DFT results

We ran ωB97M-V//r2SCAN+rVV10 on the reaction Hf* + 4 Cl* + H2O(g) → Hf vacancy + HfCl3(OH)(g) + HCl(g) at a top Hf atom (originally bonded to 4 O and 3 Cl) on chlorinated monoclinic HfO2(-111), with 9.2 Cl per nm² (1.31 nm² cell) (remark: r2SCAN+rVV10 missed its lab check on which materials etch; includes the strain of a crowded layer; may include a rearrangement of the surface) and found that its overall ΔE per removed atom is 1.96 eV.